formula  symmetry  case  functional  remark  result
a-InGaZnO4  -  Zn atom (bonded to 4 O; 3.07 Å from the defect) at an O vacancy holding one H (charge -1; as H on metal; the missing O was bonded to 2 In and 2 Zn; nearest metals Zn at 1.6 Å, Zn at 2.2 Å, In at 2.3 Å, In at 2.6 Å and Zn at 3.1 Å)  LAK on r²SCAN geometries  such values missed their lab check; a learned potential made the glass; it may ionize in a larger cell; metals trap two of the electrons, and in HSE06 such forms are almost never as stable as charge +1; includes a lasting rearrangement of the glass  C_Q(⁶⁷Zn) 25.1 MHz
cubic molybdenum  Im-3m  (4 3 -1)-oriented surface, unreconstructed (110) vicinal  LDA on rescaled PBEsol geometries  not checked against measurements  E_surf 3.43 J m-2
Al3Sc  Pm-3m  Al-Sc divacancy  r²SCAN + transition-state theory with r²SCAN vibrations  this method missed its lab check on diffusion in compounds; a lower path may exist  log10 of the defect diffusion coefficient in cm²/s at 300 °C -18.4
the gas-phase dissociative electron attachment e⁻ + IrMeCl2 → IrCl2 + CH3⁻  -  -  r²SCAN-D4//ωB97X-D3(BJ)  not checked against measurements  thermodynamic energy threshold E_thr at 0 K 2.49 eV
Br/Si(111) at a coverage of one Br on every top-layer Si atom  -  etch step (*Si)3SiBr + HF(g) → (*Si)3SiF + HBr(g) (HF replacing Br), 1.15 nm² surface cell  transition-state theory on HSE06-D3(BJ)//r²SCAN+rVV10 with a ωB97M-V cluster correction  r2SCAN+rVV10 missed its lab check on barriers; a higher saddle may lie on the way  log₁₀[r(1 Torr, 25 °C)/s⁻¹] for reaction from the gas phase (r per free site) -25.3; log₁₀[r(1 Torr, 250 °C)/s⁻¹] for reaction from the gas phase (r per free site) -13.4; log₁₀[r(1 Torr, 600 °C)/s⁻¹] for reaction from the gas phase (r per free site) -6.9; common logarithm of the rate coefficient in s⁻¹ for crossing the barrier from the adsorbed state at 25 °C -19.1
gas-phase reaction ReI4 → ReI3 + I  -  -  a collision-limit estimate on PBE0-D3(BJ)  not checked against measurements; a ground state's spin is unsure  log10 of an upper bound on the high-pressure rate constant in s⁻¹ at 200 °C -5.6; log10 of an upper bound on the high-pressure rate constant in s⁻¹ at 300 °C -1.6; log10 of an upper bound on the high-pressure rate constant in s⁻¹ at 400 °C 1.2
clean Rh(111)  -  surface Rh atom (bonded to 9 Rh, and to 2 Si of the adsorbate; 0.2 Å above the adsorbate-free surface's top heavy atom) beside reacted Si2Cl6 (split into 2 × Cl2Si (on Rh) and 2 × Cl (on Rh)), adsorbate coverage of 1.01 per nm²  r²SCAN ΔSCF on r²SCAN+rVV10 geometries  its lab check passed, but had no case like this; other products may be lower  BE(Rh 3d5/2) relative to the Fermi edge with single-line experimental calibration 307.42 eV; Rh 3d5/2 chemical shift referenced to the substrate's own Rh 3d5/2 line 0.20 eV; Rh 3d5/2 core-level shift excluding final-state screening, relative to the same line of the substrate -0.23 eV; relaxation contribution to the Rh 3d5/2 chemical shift with respect to the substrate peak 0.43 eV
an isolated pair of neutral Sc and Rh atoms  -  lowest electronic state found, relative to the separate atoms  scalar-relativistic ωB97M-V  not checked against measurements  interaction potential at an internuclear distance of 0.6 Å 930.0 eV; interaction potential at an internuclear distance of 0.7 Å 529.7 eV; interaction potential at an internuclear distance of 0.8 Å 300.4 eV; interaction potential at an internuclear distance of 0.9 Å 174.7 eV; interaction potential at an internuclear distance of 1 Å 103.6 eV; interaction potential at an internuclear distance of 1.1 Å 61.48 eV
TiN(111), with a full layer of NH in the places of the next N  -  reaction N-H* + SiMe3(NMe2) → N-SiMe3* + HNMe2 (first ligand exchange), 0.93 nm² cell  RPBE//r²SCAN+rVV10  not checked against measurements  adsorption energy prior to reaction, negative for binding 0.38 eV; reaction energy from separated reactants to separated products 1.37 eV; ΔE_rxn from the separated reactants to the separated products, at the most favourable site found 0.48 eV; product-complex energy relative to the separated reactants (products adsorbed, not yet desorbed) 1.63 eV; desorption energy of the gaseous product -0.26 eV
gas-phase dissociative ionization e⁻ + CuCl(SMe2) → Cu(SMe2)⁺ + Cl + 2 e⁻  -  -  r²SCAN-D4//ωB97X-D3(BJ)  not checked against measurements  thermodynamic energy threshold E_thr at 0 K 10.88 eV
the gas-phase insertion AlH(CH3)2 + SiCl2 → AlH(SiCl2CH3)(CH3)  -  -  PBE0-D3(BJ)//ωB97X-D3(BJ)  -  ΔHr(T = 298 K) -168.9 kJ/mol
elementary step H2* → 2H* on the Ru(0001) surface  -  -  RPBE//rev-vdW-DF2  not checked against measurements  ΔEr (each adsorbed species calculated separately) -0.66 eV